Calculated properties

With r²SCAN + dilute-defect thermodynamics, we obtain for Al on Sc's site in Al3Sc in Pm-3m (remark: not checked against measurements) an apparent defect formation energy at 300 °C, stoichiometric composition of 1.83 eV, an E_f^eff (300 °C, 0.2 at.% excess Al) of 0.12 eV and an E_f^eff (300 °C, 0.2 at.% excess Sc) of 3.59 eV. Calculations on the reaction [C4H9S]* + Ta(NMe2)5 → NMe2* + [C4H9S]Ta(NMe2)4 (Ta(NMe2)5 = pentakis(dimethylamido)tantalum) at a full inhibitor layer of butanethiol (bound by BuSH → C4H9S* + ½ H2; 5.7 per nm²) on bare Ru(0001) (1.57 nm² cell) with optB88-vdW//r²SCAN+rVV10 (remark: not checked against measurements; a surface atom is drawn up, over an unknown barrier; an inhibitor lifts off the surface, over an unknown barrier; from a constrained structure, not a true saddle) yield a transition-state energy relative to the separated reactants of 7.28 eV and a ΔE‡ (from the adsorbed state) of 8.16 eV. With DFT (r2SCAN), we obtain for a Ga atom (bonded to 4 O; 3.32 Å from the defect) at interstitial H (charge +1; as a hydroxyl; nearest metals Ga at 2.5 Å, In at 2.7 Å, In at 2.7 Å, In at 2.8 Å and Zn at 3.1 Å) in amorphous InGaZnO4 of low density (5.53 g/cm³) (remark: not checked against measurements; a learned potential made the glass; without the cell's charged background, about 0.2 eV higher per unit of positive charge; with the core hole its sign may differ) a ΔE_B(Ga 1s, initial state) with respect to the pristine-film Ga average of -0.16 eV and a Ga 1s binding energy shift without final-state effects, relative to the same atom in the absence of the defect of -0.11 eV. With HSE06-D3(BJ)//r²SCAN+rVV10 with a ωB97M-V cluster correction, we obtain for the etch step (*O)2SiF2 + NH3(g) → (*O)SiF2(NH2) + *OH (NH3 breaking the Si-O back bond) on α-quartz SiO2(0001) with 9.7 geminal silanols per nm² (1.44 nm² cell) (remark: r2SCAN+rVV10 missed its lab check on barriers; a higher saddle may lie on the way) an intrinsic activation barrier (referenced to the adsorbed reactants) of 1.76 eV, a transition-state energy relative to the separated reactants of 0.98 eV and an energy barrier for the reverse reaction of 0.38 eV. With transition-state theory on r²SCAN+rVV10, we obtain for one HF molecule in hydrogenated amorphous carbon (a-C:H) with 36% H (modelled as C96H54) (at one cell's bottleneck, in a ring of 24 C atoms, centred 1.69 Å from the nearest atom of the undisturbed glass, closest contact H to C 1.76 Å) (remark: not checked against measurements; the glass is a bond-switching model; uncertain by an order of magnitude or more; a real film may be far more permeable) a log10 permeability coefficient (mol m⁻¹ s⁻¹ Pa⁻¹) for that cell at 200 °C, dilute gas of -17.3 and a log10 permeability coefficient (mol m⁻¹ s⁻¹ Pa⁻¹) for that cell at 400 °C, dilute gas of -16.6. Calculations on the reactant complex of the gas-phase reaction HfCpCl3 + SiF(OH)(OSiH3)2 → Hf(OSiF(OSiH3)2)Cl3 + CpH (singlet; second reactant: a molecular model of a silanol beside a fluoride; surface modeled: silica) with PW6B95-D3(BJ)//ωB97X-D3(BJ) (remark: not checked against measurements) yield a H(298 K) − ΣH(free reactants, 298 K) of -62.2 kJ mol⁻¹. With r²SCAN+rVV10//rev-vdW-DF2, we obtain for the reaction RhCl3* + AlI2* → AlClI2* + RhCl2* on Al/Rh-terminated RhAl(110) (remark: the same calculation in rev-vdW-DF2 missed its lab check; a pose with a barely broken bond is lower; close to its periodic image, so may depend on the cell's size) an energy barrier measured from the isolated adsorbed reactants of 0.47 eV. With hybrid DFT (HSE06), we obtain for Na_i diffusion in argutite (GeO2) (path: the lowest for long-range travel along one line, charge +1) (remark: not checked against measurements) a lowest principal component of the activation elastic dipole tensor, transition state minus the orientation average of the ground state (positive if the crystal expands) of -0.9 eV, a middle eigenvalue of ΔP = P_saddle − ⟨P_ground state⟩, with ⟨ ⟩ the average over orientations (positive for lattice expansion) of 1.7 eV and a highest principal value of the activation elastic dipole tensor (saddle point minus orientation-averaged ground state, positive for expansion) of 1.7 eV. With PBEsol ΔSCF on r²SCAN+rVV10 geometries, we obtain for a surface Ru atom (bonded to H, 6 Al and 4 Ru, and to C of the adsorbate; 0.1 Å above the adsorbate-free surface's top heavy atom) beside reacted SiMe3Cl (split into C2H6Si (on Ru), CH3 (on Ru) and Cl (on Al and Ru)) on clean RuAl(110) surface (θ = 1.00 nm⁻²) (remark: its lab check passed, but had no case like this; other products may be lower) a ΔE_B(Ru 3d5/2) relative to the substrate line of 0.10 eV. With HSE06 on r²SCAN+rVV10 geometries, we obtain for perovskite-phase BaTiO3 with Hf occupying 2 of the Ti sites in 8 formula units (single SQS, zero stress, space group Cm) (remark: not checked against measurements) a calculated energy band gap of 4.0 eV. With rev-vdW-DF2, we obtain for the band of the skeletal bend at Al bonded to six O (mixed with the antisymmetric Al-O stretch of O bonded to two Al and Hf; skeletal bend at Hf bonded to six O; one mode per cell) at the reacting site after the step O-H* + Hf(OMe)4 → O-Hf(OMe)3* + MeOH on OH-terminated α-Al2O3(0001) with 15.3 bridging OH nm⁻² (cell covering 1.4 square nanometres) (remark: such values missed their lab check in r2SCAN+rVV10; the product may have lower forms; less sure, as it couples to atoms that were held) a harmonic frequency of 619 cm^-1. With transition-state theory on RPBE//r²SCAN+rVV10, we obtain for the reaction H* + H* → H2(g) (recombinative desorption) at two top atoms that surface each other across a trough (Ge-H and Sn-H) on Ge(110):H (cell cross-section 1.36 nm² parallel to the surface) (remark: r2SCAN+rVV10 missed its lab check on barriers) a decadic logarithm of the kinetic constant for passing over the barrier, k in s⁻¹, at 300 °C of 5.7, a decadic logarithm of the kinetic constant for passing over the barrier, k in s⁻¹, at 400 °C of 7.1 and a decadic logarithm of the kinetic constant for passing over the barrier, k in s⁻¹, at 500 °C of 8.0. With r²SCAN+rVV10, we obtain for CH4 adsorbed on bare Pt(111) (coverage 0.94 per nm², intact) a nearest nonbonded approach of adsorbate H to surface Pt of 2.90 Å and a largest change in C–H bond distance upon adsorption of 0.005 Å. Calculations on Pca2₁ Hf0.5Zr0.5O2 with 18.8% Y on cation sites, compensated by vacancies on 4.69% of O sites (fully relaxed, single Hf13Zr13Y6O61 SQS) with r²SCAN+rVV10 (remark: the polar phase is strongly distorted; a more distorted form of the stress-free polar phase is lower) yield a Born effective charge Z* of Y (average) of 3.94 e, a Born effective charge Z* of Hf (average) of 5.11 e, a Born effective charge Z* of Zr (average) of 5.26 e and a Born effective charge Z* of O (average) of -2.60 e. With hybrid DFT (HSE06), we obtain for the N_O defect in a-In-Ga-Zn-O with a cation ratio of In:Ga:Zn = 3:1:1 (threefold O site in the pristine host, with Ga at 1.83 Å and In at 2.07 and 2.20 Å) (remark: a learned potential made the glass; not checked against measurements, and a related check on crystals missed; one site in one model) an energy of reaction of ½N2 with the oxygen vacancy of charge 0 to give a filled site of charge -1 (Fermi level at the bottom of the conduction band, negative if energetically favourable) of 1.53 eV and an energy of reaction of ½N2 with the oxygen vacancy of charge +2 to give a filled site of charge -1 (Fermi level at the bottom of the conduction band, negative if energetically favourable) of 1.39 eV. Calculations on rutile NbO2 (r2SCAN lattice parameters and atomic positions) with r²SCAN + SOC + Boltzmann transport with a constant mean free path (remark: the same calculation in r2SCAN missed its lab check; the lattice has imaginary phonons at 295 K in one or more functionals; so anisotropic that a polycrystal's value can lie far from the mean) yield a single-band carrier concentration at 295 K from the absolute value of the mean R_H of 4.12 ×10²² cm⁻³ and a Hall mobility at 295 K normalized to a 1 nm mean free path of 1.32 cm2/V·s.